Computed values

A Ga atom (bonded to 4 O; 3.09 Å from the defect) at interstitial H (charge -1; as H on metal; nearest metals Zn at 1.7 Å, Ga at 1.7 Å, Ga at 3.1 Å, In at 3.4 Å and In at 3.4 Å) in a-InGaZnO4 was studied in HSE06 on r2SCAN geometries (remark: such values missed their lab check; a learned potential made the glass; usually not the lowest form at this charge; includes a lasting rearrangement of the glass), where its gallium-71 quadrupolar coupling C_Q equals -16.3 MHz.